Compound  Space group  System  Functional  Remark  Surface energy [J/m2]
Zr2CuGa3  Cm, no. 8  (20-1)-oriented surface  DFT (r2SCAN)  -  1.64
TeO2  P41212  (101) surface  DFT (r2SCAN)  -  0.47
LiAlSi  F-43m, no. 216  (111)-oriented surface  DFT (r2SCAN)  may be polar  1.03
Sc10O6Se9  C2/m, no. 12  (20-3)-oriented surface  r²SCAN+rVV10  -  0.68
Pr4BiPdSe3  Amm2, no. 38  (120)-oriented surface  r²SCAN+rVV10  -  0.75
Ti5NbTe2  P-4m2, no. 115  (112)-oriented surface  r²SCAN+rVV10  -  1.58
ordered GaSb0.75As0.25  I-42m, no. 121  (101)-oriented surface  DFT (r2SCAN)  -  0.72
HgBe4Te5  I-4m2, no. 119  (100)-oriented surface  r²SCAN+rVV10  -  0.46
ordered In0.5Al0.5N  Pna2_1, no. 33  (320)-oriented surface  r²SCAN+rVV10  -  2.14
Rb3CuO2F2  Pmma, no. 51  (013)-oriented surface  r²SCAN+rVV10  perhaps lowered by a distortion  0.23
HgAsP  R3m, no. 160  (0001)-oriented surface  r²SCAN+rVV10  -  0.22
Ti2ReSi  Ama2  (131) surface  DFT-PBEsol  -  2.46
LaNiP  P63/mmc  (11-24) surface, no spin  DFT (r2SCAN)  -  1.24
TiSi15C16  P3m1, no. 156  (10-10)-oriented surface  DFT (r2SCAN)  may be polar  2.94
Ta2Ru4ZnSn  Fd-3m, no. 227  (331)-oriented surface  DFT (r2SCAN)  -  2.71
AlSb (aluminum antimonide)  F-43m, no. 216  (110)-oriented surface  r²SCAN+rVV10  -  0.77
LiAgTe6  P1, no. 1  (1-11)-oriented surface  r²SCAN+rVV10  -  0.35
Cd3Zn5Br16  C2  (110) surface  r²SCAN+rVV10  may be polar  0.38
MgAlIrS4  Imma, no. 74  (011)-oriented surface  DFT (r2SCAN)  -  0.80
Lu3GeS2  Immm, no. 71  (001)-oriented surface  DFT (r2SCAN)  -  1.11
HgZnS2  I-42d  (100) surface  DFT (r2SCAN)  -  0.47
Cu3ZnMnS5  R3m, no. 160  (11-20)-oriented surface  DFT (r2SCAN)  -  0.55
ordered RbBr0.5Cl2.5  P2_1/m, no. 11  (210)-oriented surface  r²SCAN+rVV10  -  0.22
K2CdZn2GeTe6  C2/c, no. 15  (001)-oriented surface  DFT (r2SCAN)  -  0.17